First-principles data

* cubic ZrP in #225: r2SCAN density 5.48 g/cm³, energy above competing phases 44 meV/atom, cohesive energy 6.05 eV/atom, states at Fermi level 0.45 per eV per atom; vs measured: density 5.43 g/cm³ (α, X-ray)
* monoclinic RbSbS2 in #15: r2SCAN+rVV10 formation energy -0.86 eV per atom
* tetragonal Nb40W8Os16O in #115, no spin: r2SCAN volume 16.6 Å³ per atom
* rhombohedral Ba8Pd11 in #166, H_i center: r2SCAN (remark: in a cell of 19 atoms) binding energy of one added H atom 0.69 eV, volume that one added H atom takes up 2.8 Å³
* orthorhombic Lu2Co3O7 in #58: r2SCAN volume 11.6 Å³ per atom
* orthorhombic Hf3GaSi2 (103) in #63: r2SCAN surface energy 1.75 J/m²
* trigonal K2Mo3S13 in #157: vdW-DF3-opt2 density 2.70 g/cm³, energy above competing phases 120 meV/atom
* trigonal CsSc2S3 (01-13) in #164: PBEsol surface energy 0.50 J/m²
* orthorhombic Zr2Ti3Si4 in #62: r2SCAN mean energy of a set of vacancies 2.72 eV
* La3Zn3Ge2SbO14 in P321: r2SCAN formation energy -2.44 eV per atom
* layered perovskite Rb2MgF4: r2SCAN+rVV10 magnetic moment 0.00 μB per atom
* Ti2P3 in P63/mmc: r2SCAN volume 17.0 Å³ per atom